crystal  symmetry  theory  formation enthalpy [eV/atom]
hexagonal MgCu3Zn2  P63/mmc  DFT (r2SCAN)  -0.10
monoclinic Mg2CoSn2  C2/c  DFT (r2SCAN)  -0.01